DFT results

When Er2RuAu3Sn2 (space group P-4m2) is calculated with HSE06, the theoretical band gap E_g is 0.00 eV.

When the (010) surface of TlI3 (space group Pnma) (9.3 Å film) is calculated with r²SCAN, the theoretical band gap E_g is 1.65 eV.

When half-Heusler ZrNiGe (space group F-43m) is calculated with HSE06, the theoretical band gap E_g is 0.83 eV.

We ran GGA-PBEsol on V4GaGe (space group P4/mmm) and found that its theoretical band gap E_g is 0.00 eV.

When a (111) thin film of ordered Mg2Si0.25Sn0.75 (thickness ≈ 12 Å, Cd substituted for the outermost Mg) is calculated with HSE06, the theoretical band gap E_g is 0.28 eV.

When a (10-11) thin film of PtAg (~9 Å thick ({20-21} of the parent hexagonal lattice), outermost Ag replaced by Au) is calculated with HSE06, the theoretical band gap E_g is 0.00 eV.

We ran HISS+SOC on Fr2SnI4 (space group I4/mmm) and found that its theoretical band gap E_g is 1.24 eV.

When KAlSeS (space group C2) is calculated with HSE06, the theoretical band gap E_g is 4.05 eV.

When BSe (space group R-3m) is calculated with HSE06+D3(BJ), the theoretical band gap E_g is 2.67 eV.

When HfTaAu (space group P4/nmm) is calculated with mBEEF, the theoretical band gap E_g is 0.00 eV.

We ran HISS+SOC on an YHfP2(11-20) slab (space group R-3m) (7.6 Å thick film) and found that its theoretical band gap E_g is 0.00 eV.

When a Hf2NbAg(110) slab (space group P4/mmm) (4.8 Å thick film) is calculated with r2SCAN+D3(BJ)+SOC, the theoretical band gap E_g is 0.00 eV.

When an ordered MgGe0.5Si0.5N2(110) slab (space group Pmn2_1) (8.4 Å thick film) is calculated with HISS, the theoretical band gap E_g is 3.58 eV.

When ZrIrNi (space group P2_1/m) is calculated with AM05, the theoretical band gap E_g is 0.00 eV.

When the (11-20) surface of CsIBr2 (space group R-3m) (6.4 Å film) is calculated with HSE06, the theoretical band gap E_g is 3.18 eV.

We ran GGA-PBEsol on FeMo3B4 (space group Pm) and found that its theoretical band gap E_g is 0.00 eV.